NiAs-type MnAs | revTPSS | net magnetic moment μ 1.4 μB per atom [lab value: saturation moment per atom = 1.7 μB (NiAs type, extrapolated to 0 K, magnetization)]
filled skutterudite Fe4LaSb12 | r2SCAN+rVV10 (remark: in its own antiferromagnetic order) | net magnetic moment μ 0.0 μB per atom
PtMn in No. 123 | optB86b-vdW (remark: in its own antiferromagnetic order) | net magnetic moment μ 0.0 μB per atom
Sn3Ce in No. 221 | HSE06+D3 (remark: in its own antiferromagnetic order) | net magnetic moment μ 0.0 μB per atom